hydroxylated α-cristobalite SiO2(101) (single silanols, 4.9 OH/nm²), O atom (in C6H20HfN3O3Zr; bonded to Zr and Hf) of the adsorbed product of the step Zr-O-H* + Hf(NMe2)4 → Zr-O-Hf(NMe2)3* + HNMe2 (earlier: ZrCl4 binds at O-H and loses Cl as HCl, then H2O replaces the grafted group's Cl with OH, releasing HCl (three times)), areal coverage of 0.61 per square nanometer
functional: r2SCAN on r2SCAN+rVV10 geometries
remark: the product may have lower forms
ground-state QTAIM charge of O: -1.23 e
atoms-in-molecules (AIM) charge on O with the core vacancy present and its charge counted: -0.74 e
increase in the adsorbate's Bader electron population with the core hole (an overestimate of the charge transfer): 0.16

hydroxylated monoclinic HfO2(-111), with 2.3 terminal OH and 2.3 bridging OH per nm², surface O atom (bonded to 3 Hf, and to Hf of the adsorbate; 1.2 Å below the adsorbate-free surface's top heavy atom) beside the adsorbed product of the step O-Hf(NMe2)3* + O3 → O-Hf(NMe2)2(NMeCH2-OOOH)* (earlier: Hf(NMe2)4 binds at O-H and loses NMe2 as HNMe2), coverage 0.76 per nm²
functional: r2SCAN on r2SCAN+rVV10 geometries
remark: the product may have lower forms
ground-state QTAIM charge of O: -1.37 e
atoms-in-molecules (AIM) charge on O with the core vacancy present and its charge counted: -0.84 e

a-Al2O3 with OH coverage of 7.2 nm⁻², surface O atom (bonded to H and Al, and to Si of the adsorbate; 0.1 Å below the adsorbate-free surface's top heavy atom) beside intact adsorbed SiCl2, areal coverage of 0.90 per square nanometer
functional: r2SCAN on r2SCAN+rVV10 geometries
remark: one small patch, and a learned potential made the glass; the surface is metastable, as it has a lower form; at best metastable, as a reacted form is lower; a bond of the surface opens
ground-state QTAIM charge of O: -1.51 e
atoms-in-molecules (AIM) charge on O with the core vacancy present and its charge counted: -1.09 e

monoclinic zirconium dioxide, Mo_Zr center, charge +2, atom: O with 1 Mo at 1.83 Å and 2 Zr at 2.25 to 2.31 Å, 1.8 Å from the defect
functional: DFT (r2SCAN)
O Bader charge q (ground state): -1.09 e
Bader charge difference Δq of O (defective minus pristine crystal): 0.21 e

a-InGaZnO4 with OH coverage of 6.9 nm⁻², surface O atom (bonded to Zn, and to Mo of the adsorbate; 0.2 Å below the adsorbate-free surface's top heavy atom) beside intact adsorbed MoF6, areal coverage of 0.86 per square nanometer
functional: r2SCAN on r2SCAN+rVV10 geometries
remark: one small patch, and a learned potential made the glass; the surface is metastable, as it has a lower form; at best metastable, as a reacted form is lower; a bond of the surface opens; less sure, as electrons probably drifted into a level that the hole pulls down
atoms-in-molecules (AIM) charge on O with the core vacancy present and its charge counted: -0.65 e